According to HSE, tetragonal Ga<sub>5</sub>InCu<sub>2</sub>P<sub>4</sub>S<sub>4</sub> in I-42m (remark: doubtful: it includes the strain energy of another functional's geometry) has an alloy formation enthalpy from the P-4m2 parent compounds CuIn<sub>3</sub>P<sub>2</sub>S<sub>2</sub> and CuGa<sub>3</sub>P<sub>2</sub>S<sub>2</sub> of 15.10 meV atom⁻¹.